Computed values

r2SCAN ΔSCF on r2SCAN+rVV10 geometries run on hydroxylated wurtzite ZnO(0001) (5.6 bridging OH/nm²), Ta atom (in Cl4Ta; bonded to 4 Cl, and to 2 O of the surface) of reacted TaCl5 (split into Cl4Ta (on O and Zn) and Cl (on Zn)), coverage 0.92 per nm² (remark: its lab check passed, but had no case like this; the slab has an unscreened polarization field; the slab's own field lowers the top's lines by roughly 0.2 eV against the substrate's; its calibration, in a metal, may not carry over; other products may be lower; less sure, as electrons probably drifted into a level that the hole pulls down; less sure for a transition metal in a compound) finished: Ta 4f7/2 BE (vs. E_vac of the adsorbate-free surface, one-point calibration to experiment) = 29.58 eV
HSE06 on r2SCAN geometries run on In-Ga-Zn oxide (amorphous, 3:1:1 metal atomic ratio), O atom (bonded to 2 In and 1 Ga; 3.88 Å from the defect) at interstitial H (charge -1; as a hydroxyl; nearest metals In at 2.6 Å, Zn at 2.8 Å, In at 2.8 Å, In at 2.9 Å and In at 3.0 Å) (remark: such values missed their lab check; a learned potential made the glass; it may ionize in a larger cell; metals trap two of the electrons, and in HSE06 such forms are almost never as stable as charge +1; includes a lasting rearrangement of the glass) finished: ¹⁷O C_Q = 5.42 MHz
transition-state theory with Eckart tunneling on ωB97M-V//ωB97X-D3(BJ) run on protonolysis reaction SiHCl3(g) + CH3CH2OH(g) → SiCl3OCH2CH3(g) + H2(g) (remark: this method missed its lab check on rates) finished: base-10 logarithm of the limiting high-pressure rate constant k∞ in cm³ molecule⁻¹ s⁻¹ at 100 °C = -30.0, base-10 logarithm of the limiting high-pressure rate constant k∞ in cm³ molecule⁻¹ s⁻¹ at 200 °C = -27.0, base-10 logarithm of the limiting high-pressure rate constant k∞ in cm³ molecule⁻¹ s⁻¹ at 300 °C = -24.9, base-10 logarithm of the limiting high-pressure rate constant k∞ in cm³ molecule⁻¹ s⁻¹ at 400 °C = -23.4
HISS run on a Si dangling bond (backed by three Si) with P in place of the Si near the interface of SiO2 on Si0.75Ge0.25(001) strained to Si, 0.8 Å into the Si0.75Ge0.25 from interface 2 (remark: one site in one model; shallow levels aren't counted) finished: stable charge state q for EF anywhere in the Si0.75Ge0.25 band gap = 0.00 e
r2SCAN with half a core hole run on amorphous InGaZnO4 (cooled at 270 K/ps), O atom (of a hydroxyl; neighbours Zn at 2.09 Å (which has 4 O), In at 2.28 Å (6 O), In at 2.52 Å (6 O); H at 0.977 Å; 0.98 Å from the defect) at interstitial H (charge +1; as a hydroxyl; nearest metals Zn at 2.4 Å, Zn at 2.6 Å, In at 2.7 Å, Ga at 3.0 Å and In at 3.0 Å), 1 eV broadening, energy scale calibrated to ZnO's measured peak (remark: such values missed their lab check; a learned potential made the glass; includes a lasting rearrangement of the glass) finished: oxygen K-edge XAS onset (0.25 Mb cross-section threshold) = 532.58 eV, absorption-weighted mean photon energy ⟨E⟩ at the O K edge from 528 to 548 eV = 539.60 eV, photon energy of the 1st of 2 absorption maxima at the oxygen K edge = 540.0 eV, position of the 2nd of 2 oxygen K-edge absorption peaks = 544.3 eV
LDA on r2SCAN+rVV10 geometries run on polar o-phase (Pca21) Hf0.5Zr0.5O2 (101) film with 8 layers of metal ions and vacuum on both sides, polar axis c, Hf and Zr in alternate planes, with 3 × (O replaced by NH) on each face per 37 Å² cell (remark: not checked against measurements; includes the effect of the field from its faces' net charge; the bare film is only metastable; it may have no barrier to the lower form; only metastable) finished: substitution energy relative to the clean slab, per O replaced by NH, with NH3 as reactant and H2O as by-product (negative if exothermic) = 0.904 eV
rev-vdW-DF2 on r2SCAN+rVV10 geometries run on a-GeSe2, reaction Ge-Se + HF → Ge-F + H-Se of one molecule with one Ge-Se bond, at one 2.37 Å bond picked as typical, with the attacked Ge bonded to 4 Se, and the leaving Se to 2 Ge at an angle of 98° to the bond (remark: the same calculation in r2SCAN+rVV10 missed its lab check on reaction energies; a learned potential made the glass) finished: energy of the product minus that of the free molecule plus the empty glass = 0.22 eV
DFT (r2SCAN) run on aluminium nitride in P6_3mc, No. 186, periodically ordered alloy containing 1 Y_Al per 4 Al lattice sites, wurtzite structure, neutral Al3YN4 cell of symmetry P3m1, Y fills whole (0001) planes, in shear on (10-10) along [-12-10], other stresses relaxed (remark: the cell distorts with no load, and only one orientation of that was followed; a plane has slipped, so the cell is no longer wurtzite) finished: normal strain εn across the shear plane at γ = 1.4% = 0.0 %, normal strain εn across the shear plane at γ = 3.5% = 0.1 %, normal strain εn across the shear plane at γ = 7% = 0.5 %, normal strain εn across the shear plane at γ = 10.5% = 1.0 %, normal strain εn across the shear plane at γ = 14% = 1.7 %, normal strain εn across the shear plane at γ = 17.5% = 2.5 %
r2SCAN with half a core hole run on In-Ga-Zn oxide (amorphous, 1:4:1 metal atomic ratio), O atom (neighbours Ga at 1.83 Å (which has 4 O), Ga at 1.85 Å (4 O), In at 2.24 Å (5 O); 2.34 Å from the defect) at an O vacancy (charge +2; the missing O was bonded to 2 Ga and 1 Zn; nearest metals Ga at 2.1 Å, Ga at 2.4 Å, Ga at 2.8 Å, Ga at 3.0 Å and Zn at 3.2 Å) (remark: such values missed their lab check; a learned potential made the glass) finished: chemical shift of the O K absorption edge onset vs. the same atom with the defect absent = 0.49 eV, centre-of-gravity shift of the O K-edge absorption spectrum with respect to the same atom in the defect-free cell = -0.19 eV
LAK with a full core hole on r2SCAN geometries run on In-Ga-Zn oxide (amorphous, 1:3:2 metal atomic ratio), O atom (neighbours Ga at 1.84 Å (which has 4 O), Zn at 1.90 Å (4 O), Zn at 1.91 Å (4 O); 3.25 Å from the defect) at an O vacancy (charge 0; the missing O was bonded to 2 In and 1 Ga; nearest metals In at 1.3 Å, In at 1.8 Å, Ga at 2.9 Å, Zn at 3.3 Å and Zn at 3.5 Å) (remark: such values missed their lab check; a learned potential made the glass) finished: chemical shift of the O K absorption edge onset vs. the same atom with the defect absent = -0.31 eV, centre-of-gravity shift of the O K-edge absorption spectrum with respect to the same atom in the defect-free cell = 0.11 eV
a mean-field microkinetic model on RPBE//rev-vdW-DF2 (worse than guessing on published processes) run on three-reactant thermal ALD of molybdenum on the Mo(111) facet, with a Mo(C6H6)2 dose, then an O2 dose, then a H2 dose, doses: 10 Pa for 2 s then 100 Pa for 10 s then 100 Pa for 10 s, with 5 s purges (remark: this model missed its lab check; the model has no sink for the precursor's carbon, so any that stays limits growth; saturation is unsure, as dense layers rebuild the surface; no growth of Mo, with solid Mo4O11 favoured; that may be false, as this functional puts deposition too far uphill; the outcome rests on a by-product's vapour pressure, which is very unsure) finished: net Mo GPC at 300 °C = -0.11 atoms/nm²
r2SCAN+rVV10 on rescaled r2SCAN geometries run on tantalum mononitride in P-62m, No. 189, interstitial bromine diffusion, at rest Br takes a site of N and pushes that atom out (remark: not checked against measurements; the small cell strains the interstitial, raising its energy; the small cell strains the saddle, raising its energy; a lower path may have been missed) finished: Em (3D diffusion, without ZPE) = 4.93 eV, migration energy Em for three-dimensional diffusion including r2SCAN ZPE = 4.92 eV
DFT (r2SCAN) run on hexagonal wurtzite CdS (P6₃mc) containing 5.5×10²⁰ In per cm³ on Cd sites, 2.78% of them, periodic array of neutral dopants, at the undoped r2SCAN+rVV10 lattice, no spin-orbit coupling (remark: not checked against measurements) finished: rigid-band Fermi level above the CBM of the pristine host at the same electron density = 0.946 eV, density of states at the Fermi energy for a rigid-band model of the pristine host with equal electron density = 1.3e+21 per eV per cm³
r2SCAN+rVV10 run on Si0.5Ge0.5(100)-(2×1):Cl (one Cl per dimer atom), etch step H(g) → H (on the site's neighbour Si), with none of the surface's bonds parted (the first reaction of H• near the Si-Si back bond of (*Si)2SiCl2; once the site has reacted with 1 Cl2), near the site: one Si that starts bonded to Si at 2.33, Si at 2.35, Si at 2.35 and Ge at 2.41 Å, 1.22 nm² cell (remark: includes the strain of a crowded layer; one random arrangement of the alloy) finished: ΔZPE for reactant adsorption = 0.03 eV, vibrational zero-point correction to the product energy with respect to the infinitely separated reactants = 0.15 eV
hybrid DFT (HSE06) run on Si dangling bond with O_3 back-bonding and an added F, near the SiO2-on-Si(001) interface of model 2, 2.6 Å into the amorphous SiO2 from interface 1 (remark: one site in one model; shallow levels aren't counted; a lower structure may be missing) finished: stable charge state throughout the Si band gap = 0.00 e
r2SCAN on r2SCAN+rVV10 geometries run on bare β-Si3N4 (0001) surface, surface N atom (bonded to H and 2 Si; 0.3 Å below the adsorbate-free surface's top heavy atom) beside reacted C2H6 (split into C2H5 (on Si) and H (on N)), coverage 0.67 per nm² (remark: the surface is metastable, as it has a lower form; other products may be lower) finished: Bader charge on N in the ground state = -1.96 e, Bader charge on N in the core-hole state, including the charge of the hole = -1.55 e
r2SCAN molecular dynamics run on Si(111):H (1 H per top Si) + 5.2 HCl/nm², recoil ejection of SiHCl2 from the surface, kick along the outward normal to the group SiHCl2 as a whole, which has 1 Si-Si bond to the surface and whose Si lies 2.82 Å below the highest atom, 1.15 nm² cell at 0 K, one trajectory after a recoil of 4.954 eV finished: outward z-displacement of SiHCl2 at time 18.39 fs = 0.550 Å, outward z-displacement of SiHCl2 at time 35.99 fs = 1.02 Å, outward z-displacement of SiHCl2 at time 57.99 fs = 1.52 Å, outward z-displacement of SiHCl2 at time 86.59 fs = 2.03 Å, outward z-displacement of SiHCl2 at time 126.19 fs = 2.51 Å, outward z-displacement of SiHCl2 at time 220.79 fs = 3.01 Å
rev-vdW-DF2 run on bare WC(0001), ending in W, ordered monolayer of the thiol C6H6S (R-SH → RS* + ½ H2, R = phenyl), 3.9 molecules per nm², 2 per cell (remark: this kind of calculation missed its lab check; such changes were mostly too negative; a ring has leant over, and binds through its carbons) finished: overlayer-induced change in work function ΔW = -1.95 eV
LAK on r2SCAN geometries run on Be-doped AlSb (F-43m, 6.25% of Al sites substituted, 1.1×10²¹ cm⁻³), periodic array of neutral dopants, at the undoped r2SCAN+rVV10 lattice, no spin-orbit coupling (remark: not checked against measurements) finished: Fermi level penetration into the valence band (rigid bands of the pure host, same hole density) = 0.281 eV, density of states at EF with the host bands unperturbed and EF shifted to give the same hole concentration = 6.1e+21 per eV per cm³
transition-state theory on r2SCAN+rVV10 run on a-ZnSnO3, reaction Sn-O + NH3 → Sn-NH2 + H-O of one molecule with one Sn-O bond, at one 1.96 Å bond picked for a low transition state, with the attacked Sn bonded to 5 O, and the leaving O to 1 Sn and 2 Zn at angles of 110° and 112° to the bond (remark: not checked against measurements; a learned potential made the glass; other bonds change too; the search is unsure in glasses with a metal; rough, as the saddle's unstable mode wasn't resolved; the attacked bond doesn't fully break; a higher saddle may lie on the way; no tunnelling or back reaction) finished: intrinsic rate constant at 400 °C with the molecule in place at the bond (log10 of the value in s⁻¹) = 9.5, intrinsic rate constant at 900 °C with the molecule in place at the bond (log10 of the value in s⁻¹) = 11.0
DFT (r2SCAN) run on amorphous Ga-Zn oxide (Ga:Zn = 1:5), O atom (bonded to 4 Zn; to 5 Zn without the defect; 3.37 Å from the defect) at interstitial H (charge +1; as a hydroxyl; nearest metals Ga at 2.4 Å, Zn at 2.4 Å, Zn at 2.5 Å, Ga at 2.6 Å and Zn at 2.7 Å) (remark: not checked against measurements; a learned potential made the glass; without the cell's charged background, about 0.2 eV higher per unit of positive charge; with the core hole its sign may differ) finished: initial-state oxygen 1s core-electron binding energy minus its mean value in the film without defects = -0.07 eV, ΔEB(O 1s, initial state) with respect to the same site in the defect-free cell = -0.09 eV
DD-PBE0 on HSE06 geometries run on ferroelectric orthorhombic hafnium dioxide, aluminum incorporated on the hafnium sublattice paired with scandium incorporated on the hafnium sublattice, charge -1, spin 1/2, about C1 symmetry, nucleus: Sc with 7 O at 2.04 to 2.57 Å, part of the defect, 2.57 Å from the atom with the most spin (remark: transition-metal guests' couplings missed their lab check; this charge is never the stable one; the electron may be partly the host's own) finished: ⁴⁵Sc isotropic hfc constant = -4.72 MHz, anisotropic hyperfine constant b of ⁴⁵Sc (A∥ = a + 2b) = 1.26 MHz
B3LYP-D4/C-PCM run on second transition state in the aqueous oxidation of the Si-Ge bond of Si(GeH3)2(OH)-GeH3 (a cluster model of SiGe) by H2O2 with F⁻, 3 further explicit waters, etchant at 1 mol/L, its parts already together, multistep oxidation; at this point: Ge-O forms, Si-Ge breaks, O-O breaks and H transfer finished: distance between the central Si and the leaving Ge = 2.494 Å, imaginary-mode frequency νi (magnitude) = 515 1/cm
PBEsol on r2SCAN geometries run on interstitial Ni in amorphous GeSe, charge +1, Fermi level at mid-gap, mean over cells' lowest sites (remark: not checked against measurements; a learned potential made the glass; charge or spin leaves the guest in some cells) finished: insertion energy relative to bulk Ni = -0.40 eV, incorporation energy relative to an isolated Ni atom = -5.86 eV
r2SCAN+rVV10 run on antipolar Pbca phase of HfO2 with Sr substituted on 6.25% of the cation sites and 3.12% of the O sites vacant for charge compensation, clamped to the polar phase's (111) plane at 0% biaxial strain, in its own lowest orientation, one quasi-random Hf30Sr2O62 cell finished: volume per cation = 33.74 Å^3, (σxx + σyy)/2 with z along the plane normal, tensile positive = 2.0 GPa
r2SCAN+rVV10 run on F-decorated V_O near the interface of amorphous Al2O3 on SnO(001), 2.7 Å into the SnO from interface 1 (remark: one site in one model; shallow levels aren't counted) finished: stable charge state q for EF anywhere in the SnO band gap = 1 e
ωB97M-V/SMD//B3LYP-D4 run on first transition state in the aqueous cleavage of the Si-Si bond of SiH2(NH2)-SiH3 (a cluster model of silicon-rich nitride) by F⁻, 3 further explicit waters, etchant at 1 mol/L, associative path; at this point: Si-F forms finished: Si–Si(leaving group) Wiberg bond index = 0.90, charge of the central Si in Knizia's intrinsic atomic orbital scheme = 0.87 e, net atomic charge of the leaving Si from IAO population analysis = 0.26 e, Wiberg bond index (WBI) for the incipient Si–F bond = 0.18
hybrid DFT (HSE06) run on O_i near the a-ZrO2/a-SiO2 interface, 0.4 Å into the amorphous ZrO2 from interface 1, bonded to 1 O + 1 Zr at charge +2, bonded to 1 Si + 1 Zr at charge -2 (remark: one site in one model; includes a wider rearrangement of the stack; not converged with the cell's size; this method missed its lab check) finished: thermodynamic charge-state transition energy (+1/0) measured from the valence band top of amorphous ZrO2 = 1.32 eV, (+1/0) charge transition level below the CBM of amorphous ZrO2 = 3.74 eV, thermodynamic charge-state transition energy (+1/0) measured from the valence band top of amorphous SiO2 = 2.09 eV, (+1/0) charge transition level below the CBM of amorphous SiO2 = 5.38 eV, thermodynamic charge-state transition energy (0/-2) measured from the valence band top of amorphous ZrO2 = 1.34 eV, (0/-2) charge transition level below the CBM of amorphous ZrO2 = 3.72 eV
DFT (r2SCAN) run on amorphous oxide of In and Ga in the atomic ratio 1:2, In atom (bonded to 5 O at 2.09 to 2.24 Å), defect-free, quenched sample 5 (remark: such values missed their lab check, which had only other elements; a learned potential made the glass) finished: C_Q(¹¹⁵In) = 327 MHz, asymmetry parameter of the nuclear quadrupole interaction = 0.20
LAK on r2SCAN geometries run on In-Ga-Zn oxide (amorphous, 4:1:1 metal atomic ratio), O atom (bonded to 3 In; 3.58 Å from the defect) at an O vacancy (charge +2; the missing O was bonded to 4 In; nearest metals In at 2.2 Å, In at 2.4 Å, In at 2.5 Å, In at 2.7 Å and In at 3.6 Å) (remark: such values missed their lab check; a learned potential made the glass) finished: ¹⁷O C_Q = 3.69 MHz
r2SCAN+rVV10 on r2SCAN geometries run on Hf in P63/mmc, cleavage on the (10-11) plane, cut between atomic planes 2.02 Å apart (remark: not checked against measurements; r2SCAN probably overstates the clean faces' magnetism) finished: relaxed W_sep (1×1 cell, total for the two surfaces) = 4.36 J/m², unrelaxed work of separation (both surfaces combined) = 4.48 J/m², ideal cleavage strength (rigid separation, estimated at the opening where the r2SCAN stress peaks) = 19.3 GPa
DFT (r2SCAN) run on amorphous oxide of In and Ga in the atomic ratio 1:1, O atom (bonded to 2 In and 1 Ga; 1.44 Å from the defect) at interstitial H (charge +1; as a hydroxyl; nearest metals Ga at 2.4 Å, Ga at 2.7 Å, In at 2.8 Å, In at 2.8 Å and In at 2.8 Å) (remark: such values missed their lab check; a learned potential made the glass) finished: ¹⁷O C_Q = 2.44 MHz, asymmetry parameter of the nuclear quadrupole interaction = 0.78